Computed values

At the ωB97M-V//r²SCAN+rVV10 level, the etch step (*O)3Si(OH) + HF(g) + HF(g) → (*O)2SiF(OH) + *OH + HF(g) (HF breaking the Si-O back bond, with a second HF as the proton's relay) on amorphous SiO2 with 4.1 OH per nm² (at a site where one Si atom starts bonded to O at 1.59, O at 1.61, O at 1.64, O at 1.65 Å, 1.45 nm² cell) (remark: r2SCAN+rVV10 missed its lab check on barriers; a higher saddle may lie on the way; one patch of a glass that a learned potential made; one site of one small amorphous model; the saddle covers only part of the step; the surface is metastable, as it has a lower form) shows a barrier height measured from the adsorbed state of 1.30 eV. According to PBEsol ΔSCF on r²SCAN+rVV10 geometries, a C atom (bonded to 2 O and C, and to O of the surface) of intact adsorbed CF3COOH on clean (-111) face of HfO2 in the monoclinic phase (areal coverage of 0.76 per square nanometer) (remark: its lab check passed, but had no case like this; at best metastable, as a reacted form is lower; a bond of the surface opens) has a C 1s core-level binding energy (CLBE, from the surface's pre-adsorption vacuum level, aligned to one measured peak) of 294.69 eV.